DFT results

| Formula | Space group | System | Theory | Remark | Result |
|---|---|---|---|---|---|
| an adlayer of Me-amd on Ni-terminated δ-Ni2Si(100) (axes b < a < c) | - | 1.05 nm² cell, Me-amd: N,N'-dimethylacetamidinate | r²SCAN+rVV10//rev-vdW-DF2 | not checked against measurements | average formation energy ΔE_form per adsorbed species at 1.0 adsorbates/nm², with gaseous CH₄, NH₃ and H₂ as references 3.30 eV; average formation energy ΔE_form per adsorbed species at 1.9 adsorbates/nm², with gaseous CH₄, NH₃ and H₂ as references 3.29 eV; average formation energy ΔE_form per adsorbed species at 2.9 adsorbates/nm², with gaseous CH₄, NH₃ and H₂ as references 3.26 eV; average formation energy ΔE_form per adsorbed species at 3.8 adsorbates/nm², with gaseous CH₄, NH₃ and H₂ as references 3.45 eV |
| gaseous IrCl2⁺ | - | quintet, cation of: iridium dichloride | B2GP-PLYP-D3(BJ)//ωB97X-D3(BJ) | - | relative electronic energy of the triplet (quintet = 0) 0.22 eV |
| Al₅W | P6₃22, #182 | tungsten-on-aluminum antisite defect, Al 2d site | LAK + defect scattering theory | not checked against measurements; only the initial slope, as a whole at.% may add far less | Tr(Δρ0)/(3c) (c → 0) 65.5 μΩ cm per at.% |
| dimer-reconstructed Si(100)-(2×1) surface with each dimer atom capped by one Cl | - | etch step (*Si)2(*SiCl)SiCl + Cl(g) → (*Si)2SiCl2 + *SiCl• (Cl• breaking the Si-Si dimer bond), 1.18 nm^2 surface supercell | HSE06-D3(BJ)//r²SCAN+rVV10 with a ωB97M-V cluster correction | not checked against measurements; without the halogen atom's spin-orbit coupling | adsorption energy before reaction (negative if bound) -0.14 eV; reaction energy referenced to the separated reactants -1.57 eV |
| extra H atom at an interstitial site near the amorphous HfO₂/amorphous SiO₂ interface | - | amorphous SiO₂ layer, 0.4 Å away from interface 2, bonded to 1 oxygen when the charge is +1 and to 1 silicon when it is -1 | HSE06 | one site in one model; its depth differs with its charge | net spin magnetic moment in charge state -1 0.00 μB; shortest interatomic distance from the H atom to a bonded neighbour, Si, charge state -1 1.451 Å; IAO atomic charge of H for the defect in charge state -1 -0.18 e |
| clean Cu(111) | - | reaction [C4H9S]* + Hf(NMe2)4 → NMe2* + [C4H9S]Hf(NMe2)3 (Hf(NMe2)4 = tetrakis(dimethylamido)hafnium) at a full inhibitor layer of butanethiol (bound by BuSH → C4H9S* + ½ H2; 6.1 per nm²), less one molecule per cell,, in-plane cell area 1.48 nm², pressure of the gas 10 Pa | transition-state theory on optB88-vdW//r²SCAN+rVV10 | not checked against measurements; a surface atom is drawn up, over an unknown barrier; an inhibitor lifts off the surface, over an unknown barrier; from a constrained structure, not a true saddle; with estimated vibrations | log10 k_fwd (k_fwd in s⁻¹, adsorbed reactant) at 250 °C -18.8 |
| indium nitride | P6₃mc, #186 | Ga on In's site at the inversion domain boundary of the type IDB* on (10-10), net charge 0 e | r2SCAN | - | Bader charge of Ga at the site nearest the fault plane 1.64 e; distance between gallium and its closest atom, for Ga on the site nearest the fault plane 1.979 Å; Bader charge on Ga in the bulk-like region far from the fault 1.64 e; dNN(Ga) far from the fault 1.989 Å; relaxation volume at a bulk-like site far from the fault plane -9.6 Å^3 |
| Ta₂AlC | P6₃/mmc, #194 | vacancy-assisted copper migration, on the Al sublattice, in a pair with one Al vacancy | RPBE on r²SCAN geometries | not checked against measurements; activation energies built on it missed their lab check | barrier to migration parallel to the (001) plane 0.65 eV; energy of the highest solute–vacancy exchange transition state above the lowest-energy solute–vacancy pair 0.56 eV |
| Ca/Ti co-substituted wurtzite GaN with cation-site fractions of 16.7% Ca and 16.7% Ti | - | (0001) film, εxx = εyy = -2%, single SQS cell (Ga₃₂Ca₈Ti₈N₄₈) | LDA | not checked against measurements | unit-cell parameter a 3.204 Å; lattice constant c 5.293 Å |
| a-Si₃N₄ with an areal density of 4.3 per nm² for NH₂ and 4.3 per nm² for NH | - | Mo(CO)6 adsorbed, in-plane cell area 1.16 nm², pressure of the gas 10 Pa | transition-state theory on ωB97M-V//r²SCAN+rVV10 | not checked against measurements; one patch of a glass that a learned potential made; the slab has a lower form | log10(equilibrium coverage) of the molecularly adsorbed species at 250 °C, as a fraction of sites and with reactions neglected -7.9 |
| substitutional Ni on the Al sublattice at the Σ9 (221)/[11̄0] STGB in CsCl-type NiAl | - | most favourable site, one antisite defect per 0.74 nm² | r2SCAN | - | shortest Ni-Ni bond length at the antisite atom 2.35 Å; nearest-neighbor Ni-Al distance from the antisite atom 2.41 Å; q_Bader(Ni antisite) -0.61 e; Voronoi volume of the Ni antisite 12.2 Å^3 |
| tungsten disilicide | I4/mmm, #139 | free-standing 1.78 nm thick (101) film, 18 atomic layers thick, terminated on each side by Si 0.99 Å above the next W plane before relaxation, current in the [11̄1̄] direction at 300 K | r2SCAN | not checked against measurements | conductance per unit width in the ballistic limit 7.84 G₀/nm; specific ballistic conductance Gb/A 0.341 ×10¹⁵ S/m²; ballistic conductance per unit area relative to bulk 2.24; CRTA conductivity divided by the bulk value at identical τ 0.994 |
| Ru | P63/mmc | (10-15) surface, outer planes as cut: Ru/Ru/Ru/Ru at depths of 0.0/0.7/0.8/1.5 Å | rev-vdW-DF2 | not checked against measurements | E_surf 3.35 J/m^2 |
| hexagonal lanthanum oxide | P3̄m1, #164 | chromium at the lanthanum position, ground-state structure at each charge state q | HSE06 | not checked against measurements | relaxation volume in charge state 0 -3.1 Å^3 |
| AlN:Mg,Ta (25 and 12.5 cat%, respectively), layered hexagonal structure with the layers fixed flat | - | in-plane cell vectors of the wurtzite phase's (0001) plane scaled by +2% biaxial strain, one special quasi-random Al₃₀Mg₁₂Ta₆N₄₈ cell | r²SCAN+rVV10 | not checked against measurements | energy relative to the wz film 102.6 meV per formula unit |
| heavily beryllium-doped InAs (F-43m, 1.1×10²¹ dopant atoms/cm³ on 6.25% of the indium sites) | - | ordered doping with neutral centers, lattice parameters constrained to undoped r2SCAN+rVV10 values, excluding spin-orbit coupling | TASK on r²SCAN geometries | not checked against measurements | no. of itinerant holes per dopant atom 1 |